Calculations on ordered In₀.₂₅Ga₀.₂₅Al₀.₅P (Cm) with LDA yield a hole effective mass (harmonic mean over directions) of 0.280 m_0.
Calculations on BaAg₂SnS₄ (I222) (-0.5% (001) biaxial strain) with PBEsol (remark: doubtful: the gap is so narrow that the bands may be inverted) yield a hole effective mass (harmonic mean over directions) of 0.381 m_0.
Calculations on YLaSiGeO₇ (P1) with r²SCAN (remark: doubtful) yield a hole effective mass (harmonic mean over directions) of 3.044 m_0.
With PBEsol, we obtain for ordered ZnS₀.₅Te₀.₅ (Cm) a hole effective mass (harmonic mean over directions) of 0.247 m_0.
Calculations on KLaZr₂O₆ (I-42m) (ε_biax = +4.5% in the (100) plane, all other strains zero) with PBEsol yield a hole effective mass (harmonic mean over directions) of 1.450 m_0, a total energy per atom referenced to zero strain of 60.55 meV per atom and a direction-averaged in-plane stress σip (positive for tension) of 14.46 GPa.
With PBE, we obtain for YScTa₂O₈ (P2) a hole effective mass (harmonic mean over directions) of 2.019 m_0.
With rev-vdW-DF2, we obtain for SnCdO2 (Aem2) a hole effective mass (harmonic mean over directions) of 1.147 m_0.
Calculations on SZO (Pm-3m) (cell parameters taken from SrTiO₃) with PBEsol yield a hole effective mass (harmonic mean over directions) of 0.557 m_0.
Calculations on ordered Pb₃WO₅Br₁.₅Cl₀.₅ (Amm2) (-1% strain applied along the [001] axis) with PBE yield a hole effective mass (harmonic mean over directions) of 0.969 m_0, a total energy per atom referenced to zero strain of 0.277 meV per atom and a uniaxial stress (tension positive) of -0.311 GPa.
Calculations on MgCd₃Zn₂S₆ (P3m1) with r²SCAN yield a hole effective mass (harmonic mean over directions) of 0.517 m_0.
Calculations on AgAu3S2 (C2/m) with PBE+D3(BJ) (remark: doubtful: the gap is so narrow that the bands may be inverted) yield a hole effective mass (harmonic mean over directions) of 1.303 m_0.
Calculations on InAlGaN₃ (Cm) with r2SCAN+D3(BJ) (remark: doubtful) yield a hole effective mass (harmonic mean over directions) of 0.517 m_0.
Calculations on Pb2AsTaO6 (Amm2) with PBEsol yield a hole effective mass (harmonic mean over directions) of 0.340 m_0.
With LDA, we obtain for rhombohedral cesium germanium tribromide (shear strain of +1.5% between the [0001] and [11-20] directions) a hole effective mass (harmonic mean over directions) of 0.062 m_0.
With LDA, we obtain for Ba2InSbSe5 (Cmc21) a hole effective mass (harmonic mean over directions) of 0.529 m_0.
With LDA, we obtain for ZrCoBi (F-43m) (ε_biax = +4.5% in the (110) plane, all other strains zero) a hole effective mass (harmonic mean over directions) of 0.358 m_0.
With GFN1-xTB (tight binding), we obtain for SnSi₅C₆ (P3m1) (+1.5% strain applied along the [11-20] axis) a hole effective mass (harmonic mean over directions) of 1.163 m_0, a total energy per atom referenced to zero strain of 2.772 meV per atom and a uniaxial stress (tension positive) of 5.075 GPa.
With PBEsol, we obtain for GaLu₃O₆ (Cm) (remark: doubtful) a hole effective mass (harmonic mean over directions) of 1.154 m_0.
With PBEsol, we obtain for Zn2SSe (P3m1) a hole effective mass (harmonic mean over directions) of 0.354 m_0.
Calculations on ordered W₀.₅Mo₀.₅O₃ (P4/nmm) with MS2 (remark: doubtful: the gap is so narrow that the bands may be inverted) yield a hole effective mass (harmonic mean over directions) of 1.538 m_0.
With PBEsol, we obtain for InBAlN₃ (P3m1) a hole effective mass (harmonic mean over directions) of 0.567 m_0.
Calculations on double perovskite barium zinc tungstate with WC (remark: doubtful) yield a hole effective mass (harmonic mean over directions) of 1.542 m_0.
With LDA, we obtain for ScGe₂SbTe₅ (P3m1) a hole effective mass (harmonic mean over directions) of 0.107 m_0.
With r²SCAN, we obtain for BSbO₄ (I4₁/amd) a hole effective mass (harmonic mean over directions) of 1.734 m_0.
With PBE, we obtain for Ba₃Ti₂SnO₉ (Cmmm) (+2% (001) biaxial strain) a hole effective mass (harmonic mean over directions) of 1.243 m_0, a total energy per atom referenced to zero strain of 9.015 meV per atom and a direction-averaged in-plane stress σip (positive for tension) of 5.318 GPa.
With mBJ, we obtain for ZnGeTi2O6 (R3) a hole effective mass (harmonic mean over directions) of 2.781 m_0.
With PBEsol, we obtain for yttrium niobate (I-4m2) (-1% strain applied along the [110] axis) (remark: doubtful) a hole effective mass (harmonic mean over directions) of 2.801 m_0.
With PBEsol, we obtain for TiRuTe (F-43m) a hole effective mass (harmonic mean over directions) of 0.610 m_0.
Calculations on CsTlCl3 (Fm-3m) with r²SCAN yield a hole effective mass (harmonic mean over directions) of 0.614 m_0.
With vdW-DF-C09, we obtain for BAl₅As₆ (Pmm2) a hole effective mass (harmonic mean over directions) of 0.221 m_0.
With LDA, we obtain for ordered Ge₀.₂₅Si₀.₇₅O₂ (C2/m) a hole effective mass (harmonic mean over directions) of 1.226 m_0.
Calculations on corundum-type indium(III) oxide (uniaxially strained by +3% along [0001], zero transverse strain) with PBE (remark: doubtful) yield a hole effective mass (harmonic mean over directions) of 1.577 m_0.